Computed values

1. AlBN₂ (R3m), (112̄0) face, 4.3 Å thick film: HSE06@PBE computed minimum direct band gap 2.433 eV